Computed values

r²SCAN on r²SCAN+rVV10 geometries predicts that an N atom (bonded to N, and to Zn of the surface) of intact adsorbed N2O on bare amorphous InGaZnO4 (coverage 0.86 per nm²) (remark: one small patch, and a learned potential made the glass) has a Bader charge on N in the ground state of 0.25 e.
r²SCAN+rVV10 predicts that the etch step *HfCl2 + *O + HF(g) + HF(g) → *HfCl2-F + *O-H + HF(g) (HF splitting its H-F bond over HfCl2 and O, with a second HF as the proton's relay) on chlorinated (-111) surface of monoclinic HfO2, with 2.3 terminal and 6.9 bridging Cl per nm² (at a site where one Hf atom starts bonded to O at 1.98, O at 2.03, O at 2.06, O at 2.17, O at 2.31, Cl at 2.42, Cl at 2.73 Å, 1.31 nm² cell) (remark: not checked against measurements; includes the strain of a crowded layer) has a joint adsorption energy of both molecules prior to reaction, with negative values for bound states of -0.78 eV, an energy of reaction between the separated reactants and the separated products of 0.57 eV, a reaction energy from the separated reactants to the separated products, at the best site found of -1.27 eV and a reaction energy from the separated reactants to the adsorbed products, before desorption of -0.12 eV.
rev-vdW-DF2 predicts that the band of the Si-C stretch of CH3 bonded to Si (mixed with the skeletal bend at Si bonded to C, two N and O; one mode per cell) at the reacting site after the step O-H* + SiMe2(NMe2)2 → O-SiMe(NMe2)2* + CH4 on amorphous SiO2 with 4.1 OH per nm² (1.5 nm² cell) (remark: such values missed their lab check in r2SCAN+rVV10; one small patch, and a learned potential made the glass; the product may have lower forms) has a vibrational frequency in the harmonic approximation of 748 cm⁻¹.
optB88-vdW//r²SCAN+rVV10 gives the reaction aniline → NHPh* + H* (by N-H scission) on wurtzite CoO(0001) with 5.7 bridging OH per nm² (a model of cobalt's native oxide) (1.40 nm² cell) (remark: r2SCAN+rVV10 missed its lab check on barriers; a lower path may exist; includes a rearrangement of the surface; this method nearly closes the oxide's gap) a reaction barrier from the adsorbed state of 0.88 eV.
r²SCAN-D4/SMD//B3LYP-D4 predicts that the aqueous-phase reaction of HF2⁻ with the hydrogen-terminated Si10 cage that cleaves the SiF-Si bond at a corner representing the (111) surface (3 further explicit waters, etchant at 1 mol/L, associative path) (remark: this method missed its lab check; no saddle was found, so a constrained structure stands in for it) has a Gibbs free energy of TS2 (Si–Si bond cleavage) relative to the separated reactants at 25 °C of 80.7 kJ mol⁻¹.
harmonic transition-state theory on r²SCAN+rVV10//rev-vdW-DF2 gives the reaction Ru(hfac)(CO)2* → Ru(hfac)(CO)* + CO* on Ru(0001) (hfac: hexafluoroacetylacetonate) (remark: the same calculation in rev-vdW-DF2 missed its lab check on barriers) a lg(k_fwd/s⁻¹) at 200 °C of 7.8, a lg(k_fwd/s⁻¹) at 300 °C of 8.7, a lg(k_fwd/s⁻¹) at 400 °C of 9.4 and a lg(k_rev/s⁻¹) at 300 °C, site-normalised, unit coverages of 8.6.
B3LYP-D4/C-PCM predicts that the fourth transition state in the aqueous cleavage of the Ge-Ge bond of GeF3-GeH3 (a cluster model of germanium) by HF2⁻ (3 further explicit waters, etchant at 1 mol/L, associative path; at this point: 2 H transfers) has a r(Ge–Ge_leaving) of 5.387 Å and a magnitude of the unstable-mode frequency of 536 cm⁻¹.
DD-RSH-CAM gives aluminum-site ruthenium (RuAl) in alpha-Al2O3 in #167 a nearest-neighbour Ru–O distance, charge state 0 of 2.00 Å, an off-center displacement of Ru (charge state 0) of 0.04 Å, a nearest-neighbour Ru–O distance, charge state -1 of 2.06 Å, an off-center displacement of Ru (charge state -1) of 0.08 Å, a nearest-neighbour Ru–O distance, charge state -2 of 2.10 Å and an off-center displacement of Ru (charge state -2) of 0.04 Å.